Within HSE06+SOC, holes in Ga7AlP8 (F-43m) is found to have a thermoelectric power at 300 K and a carrier density of 1e+18 cm⁻³ of 514 uV/K, a thermoelectric power at 300 K and a carrier density of 1e+19 cm⁻³ of 321 uV/K, a thermoelectric power at 300 K and a carrier density of 1e+20 cm⁻³ of 154 uV/K and a thermoelectric power at 300 K and a carrier density of 1e+21 cm⁻³ of 45 uV/K.